DFT results

At the HSE06 on r²SCAN geometries level, Zn2SnO4 (P4122) with Ta on 12.5% of the Zn sites (3.1×10²¹ cm⁻³) (periodic array of neutral dopants, site beside 6 O, at the undoped r2SCAN lattice, site symmetry 1, no spin-orbit coupling) (remark: not checked against measurements) shows a calculated mean energy of the second-lowest minority-spin in-gap impurity band relative to the VBM of 2.50 eV, a calculated energy of the bottom of the second-lowest minority-spin in-gap impurity band above the valence-band maximum of 1.73 eV, a calculated top of the second-lowest minority-spin impurity band in the band gap, measured from the valence-band maximum of 2.75 eV, an occupation fraction of the 2nd-lowest minority-spin gap-state band of 100 %, a Ta weight of the second-lowest minority-spin in-gap impurity band of 6 % and a projected weight on the tantalum dopant's neighbours of the second-lowest minority-spin impurity band in the band gap of 38 %.